Within r²SCAN+rVV10, a surface Ru atom (bonded to H and 9 Ru; level with the adsorbate-free surface's top heavy atom; one of 4 alike) beside reacted SiH3Cl (split into ClSi (on Ru) and 3 × H (on Ru)) on bare Ru(0001) surface (adsorbate coverage of 0.99 per nm²) (remark: other products may be lower) is found to have a bond length Ru-H of 1.95 Å, a shortest bond length Ru-Ru of 2.57 Å and a longest bond length Ru-Ru of 2.72 Å.